Calculated properties

According to DFT-PBEsol, NiPtW₂ [Pmmm] (+1.5% biaxial strain in (001), no Poisson relaxation) has a density of states within about 0.2 eV of the Fermi level of 0.812 states/eV per atom, a mean Fermi velocity of 3.513 10⁵ m/s, an energy relative to the unstrained cell of 13.95 meV/atom and a mean in-plane stress, positive in tension of 10.24 GPa.
At the DFT-PBE level, Ti₄NiCo₃ [Im-3m] shows a density of states within about 0.2 eV of the Fermi level of 1.122 states/eV per atom, a spin polarisation near the Fermi level of 14.42 % and a largest spin moment on one atom of 0.869 μB.
According to DFT (LDA), WN [P6₃mc] ((0001) in-plane biaxial strain of +2%) has a density of states within about 0.2 eV of the Fermi level of 0.731 states/eV per atom and a mean Fermi velocity of 3.663 10⁵ m/s.
According to vdW-DF, FeCoSi4 [R-3m] (+2.4% uniaxial strain along [1-100], other dimensions held) has a density of states within about 0.2 eV of the Fermi level of 0.673 states/eV per atom, an energy relative to the unstrained cell of 4.942 meV/atom and a uniaxial stress, positive in tension of 4.670 GPa.